Task: estimate the r2SCAN result for V_P near the interface of Al2O3 with the In-terminated (001) face of InP (2.0 Å into InP from interface 1 (cation-terminated top (001) face of InP, in contact with Al2O3)) (remark: one site in one model; shallow levels aren't counted; includes a wider rearrangement of the stack).
Answer: stable charge with the Fermi level at the VBM of InP 1 e and stable charge with the Fermi level at the CBM of InP -1 e